When triclinic KFePtO4 (space group #2) is calculated with r2SCAN+U, the bulk modulus is 75 GPa.
When trigonal BiIn3Te2 (space group #164) is calculated with r2SCAN+rVV10, the bulk modulus is 50 GPa.
We ran r2SCAN+U+rVV10 on rhombohedral manganese hexafluorozirconate (space group #148) and found that its bulk modulus is 18 GPa.
We ran r²SCAN on K4Cu3Zn4Ge3As13 (space group R3) and found that its bulk modulus is 59 GPa.
When hexagonal ScVC2 (space group #187) is calculated with r²SCAN, the bulk modulus is 209 GPa.
When tetragonal Nb5GeSb2 (space group #140) is calculated with r2SCAN+rVV10, the bulk modulus is 181 GPa.
We ran r²SCAN on rhombohedral Ge2AsSe (space group #166) and found that its bulk modulus is 72 GPa.
When rhombohedral Mg6VO7 (space group #148) is calculated with r2SCAN+U, the bulk modulus is 169 GPa.